Q: What does MACE-MPA-0 (machine-learned potential) give for VZrHf5Sb2 [Amm2]?
A: The formation energy is -0.34 eV per atom.

Task: estimate the r2SCAN meta-GGA result for In2Rb2PoTe [P-1].
Answer: formation energy -0.78 eV per atom

Q: What does DFT-LDA give for Ga2InTe3 [C2/m] (remark: doubtful: it includes the strain energy of another functional's geometry)?
A: The formation energy is -0.28 eV per atom.

Q: What does MS0 give for Ag2Ge4As3P3 [P1] (remark: doubtful: it includes the strain energy of another functional's geometry)?
A: The formation energy is 0.04 eV per atom.

Task: estimate the rVV10 result for a freestanding sheet of SnAt2 [P6_3mc] (1-layer slab).
Answer: formation energy -0.48 eV per atom

Q: What does r2SCAN+D3(BJ) give for In3Bi2SbTe9 [Cm]?
A: The formation energy is -0.30 eV per atom.

Task: estimate the DFT (PBEsol) result for Ba2Al3GaSe8 [Pm].
Answer: formation energy -1.23 eV per atom

Task: estimate the PET-MAD-S 1.6 (machine-learned potential) result for Hf7ZrC3N5 [P3m1].
Answer: formation energy -1.55 eV per atom

Task: estimate the DFT (PBEsol) result for Al4Se5S [Cm] (remark: doubtful: it relaxed to a cell whose proportions differ from the given one's by over 8%).
Answer: formation energy -0.84 eV per atom

Q: What does PET-OMAD-S (machine-learned potential) give for Al2Ga2Ag3CuTe8 [C2]?
A: The formation energy is -0.22 eV per atom.

Q: What does HSE06 hybrid DFT give for Co5Fe [P4/mmm] (remark: doubtful: it includes the strain energy of another functional's geometry)?
A: The formation energy is -0.11 eV per atom.

Q: What does PET-MAD-S 1.6+D3(BJ) (machine-learned potential) give for NaK2Cs3P3H3 [R3]?
A: The formation energy is -0.42 eV per atom.

Q: What does N12 give for Zn6Cd4Te3SSe6 [Pm]?
A: The formation energy is -0.49 eV per atom.

Task: estimate the PET-MAD-S 1.6 (machine-learned potential) result for NbTa2AsP2 [Amm2].
Answer: formation energy -0.93 eV per atom

Q: What does PET-MAD-S 1.6 (machine-learned potential) give for Pd3Mo [R-3m]?
A: The formation energy is 0.00 eV per atom.

Q: What does r2SCAN meta-GGA give for Sn2Mg2GeO8 [C2]?
A: The formation energy is -2.17 eV per atom.